First-principles data

SnTe3 (P4/nmm) by MACE-MPA-0 (machine-learned potential) → volume 32.6 Å³ per atom